Interstitial Al in Al2Ca [Fd-3m] was studied in r2SCAN (remark: not checked against measurements), where its migration volume equals 1.2 Å³, its Vineyard attempt frequency equals 1.8 THz and its magnitude of the saddle's imaginary frequency equals 1.9 THz.
Ni(cyclo[CCHCHCHCH])(CH2CHCH2)* → Ni(CH2CHCH2)* + cyclo[CCHCHCHCH]* on Al-terminated NiAl(100) was studied in harmonic transition-state theory on RPBE//rev-vdW-DF2 (remark: an adsorbate's ring lies on the surface, and has nearly left its metal; the saddle has no imaginary mode on a rigid slab; close to its periodic image, so may depend on the cell's size), where its log10 of the forward rate constant in s⁻¹ (200 °C) equals 7.8, its log10 of the forward rate constant in s⁻¹ (300 °C) equals 8.8 and its log10 of the forward rate constant in s⁻¹ (400 °C) equals 9.5.
Within DD-RSH-CAM + a hydrogenic model with r²SCAN's band mass, a La substitutional on Cd in cubic CdTe (remark: spin-orbit coupling matters here, and is left out; less sure for a partly filled d or f shell; this method missed its lab check) is found to have a transition level above valence band (+1/0) of 1.95 eV and a transition level below conduction band (+1/0) of 0.01 eV.
The ligand transfer F* + Zn(acac)2 → acac* + ZnF(acac), which hands acac to the added Al atom (originally bonded to 5 F) on α-AlF3(01-12) with one extra AlF3 formula unit (1.92 nm² cell) was studied in r²SCAN+rVV10 (remark: this method missed its lab check on barriers; a higher saddle may lie on the way; a lower path may exist; a more strongly bound state lies off this path; the barrier may be largely the molecule's release from another site; the product has a lower form; the products lie above the transition state; the saddle covers only part of the step), where its overall barrier (largest rise from any state to a later one, desorption included) equals 2.53 eV.
Within RPBE//rev-vdW-DF2, CH3 adsorbed on C2H5-precovered Ru(10-15) with 5.9 C2H5 per nm² (1.35 nm² cell) (remark: the same calculation in rev-vdW-DF2 missed its lab check on clean surfaces; the layer rearranges into a higher form than its reference, and a lower one may exist; the layer has a lower arrangement that the search missed; the search may have missed a lower arrangement of the layer) is found to have an adsorption energy (negative if bound) of -0.59 eV and a change in adsorption energy from the clean surface (positive if weaker) of 1.52 eV.
Within HSE06, a complex of the H interstitial and the Ga vacancy in zinc-blende GaP (charge 0, spin 1, about C3v symmetry, nucleus: P with 4 Ga at 2.36 to 2.37 Å, 3.9 Å from the atom with the most spin, mean of 3 alike) (remark: the isotropic part lacks core polarization) is found to have an isotropic ³¹P hyperfine coupling a of 9.57 MHz and an axial ³¹P hyperfine coupling b (A∥ = a + 2b) of 6.22 MHz.
Within r²SCAN with HSE06 band edges, interstitial Ag in cubic Sc2O3 [Ia-3] (remark: a lower state may be missing; less sure for a partly filled d or f shell; an unsure finite-size correction; the host's gap may be too narrow) is found to have a transition level above valence band (+3/+2) of 0.80 eV and a transition level below conduction band (+3/+2) of 4.90 eV.
Within HISS, a Si dangling bond (backed by two Si and one O) with added F near the interface of Al-doped HfO2/SiO2 on Si(001) (0.5 Å into the Si from interface 4, the lower (001) face of Si against SiO2) (remark: one site in one model; shallow levels aren't counted; a lower structure may be missing) is found to have a stable charge across the gap of Si of 0.00 e.
Within PBE0-D3(BJ)/SMD//B3LYP-D4 with no outer waters, the aqueous conversion of [Fe(C2H4NO2)(OH)(H2O)3] (octahedral, quintet, ligand bound by 1 amine N and 1 carboxyl O) to [Fe(C2H4NO2)(OH)(H2O)] (tetrahedral, quintet, ligand bound by 1 amine N and 1 carboxyl O) (balanced by liquid water; ligand, in any protonation state: glycinate) (remark: not checked against measurements) is found to have a standard Gibbs energy change at 25 °C of -3.1 kJ/mol.
Within r2SCAN, an O atom (bonded to 2 In and 1 Ga; 3.19 Å from the defect) at an O vacancy with one H 2.1 Å away (charge -1; as H on metal; the missing O was bonded to 1 In, 1 Ga and 1 Zn; the metals nearest to the vacant site are Zn at 1.5 Å, Ga at 1.6 Å, In at 2.4 Å, Ga at 3.1 Å and Zn at 3.3 Å) in amorphous In-Ga-Zn oxide (In:Ga:Zn = 1:3:2) (remark: such values missed their lab check; a learned potential made the glass; the structure isn't a minimum in HSE06; metals trap two of the electrons, and in HSE06 such forms are almost never as stable as charge +1) is found to have a quadrupole coupling C_Q of ¹⁷O of 5.02 MHz and a field-gradient asymmetry η of 0.57.
Within r2SCAN, W migration by the vacancy mechanism in TiSi2 [Cmcm] (on Ti's site, paired with a vacancy of Ti, axes a < c < b, rich limits set by the pure elements or spontaneous vacancies, ignoring other compounds) (remark: this method missed its lab check; an upper bound; diffusion in real samples may be far faster) is found to have an activation energy of diffusion with equilibrium vacancies (Ti-rich) of 7.87 eV and an activation energy of diffusion with equilibrium vacancies (Si-rich) of 6.46 eV.
Within ωB97M-V//r²SCAN+rVV10, the etch step (*Ge)2(*GeH)Ge(SH) + HF(g) + HF(g) → (*Ge)(*GeH)GeF(SH) + *GeH + HF(g) (HF breaking the Ge-Ge back bond, with a second HF as the proton's relay) on germanium (100)-(2×1) whose dimers each hold one SH and one hydrogen, with all SH on the same side of the row (at a site where one Ge atom starts bonded to S at 2.26, Ge at 2.45, Ge at 2.46, Ge at 2.50 Å, 1.28 nm² cell) (remark: not checked against measurements) is found to have a co-adsorption energy of both molecules before reaction (negative if bound) of -0.93 eV, a reaction energy (from the separated reactants to the separated products) of 0.53 eV, a reaction energy (from the separated reactants to the separated products, at the best site found) of 0.20 eV and a reaction energy (from the separated reactants to the adsorbed products, before desorption) of 0.05 eV.
Within rev-vdW-DF2, an ordered monolayer of the alcohol C18H38O (R-OH → RO* + H*, R = octadecyl, H* on a surface anion) on bare tetragonal SrTiO3(001), SrO-ended (4.95 molecules per nm², 3 per cell) (remark: this kind of calculation missed its lab check; such tilts were far too large) is found to have a mean tilt of the tails from the surface normal of 31 degrees.
A Re substitutional on Al in ordered In0.25Al0.75P [P-43m, no. 215] (an ordered alloy) was studied in DD-RSH-CAM (remark: spin-orbit coupling matters here, and is left out; less sure for a partly filled d or f shell), where its transition level above valence band (+2/+1) equals 0.37 eV, its transition level below conduction band (+2/+1) equals 2.18 eV, its transition level above valence band (+1/0) equals 1.01 eV, its transition level below conduction band (+1/0) equals 1.54 eV, its transition level above valence band (0/-1) equals 2.14 eV and its transition level below conduction band (0/-1) equals 0.41 eV.
Within ωB97M-V/SMD//B3LYP-D4, cleavage of the Si–C bond in SiF3-CH3, a molecular model of low-k organosilicate glass, by aqueous HF (3 further explicit waters, etchant at 1 mol/L, associative path) (remark: this method missed its lab check) is found to have a Gibbs energy of the product complex relative to the separated reactants (25 °C) of -75.7 kJ/mol.
Within HSE06 on r²SCAN+rVV10 geometries, antipolar orthorhombic (Pbca) ZrO2 with Na on 6.25% of the cation sites and compensating vacancies on 4.69% of the O sites (stress-free, one quasi-random Zr30Na2O61 cell) (remark: not checked against measurements) is found to have a computed band gap (counting any defect levels) of 5.27 eV.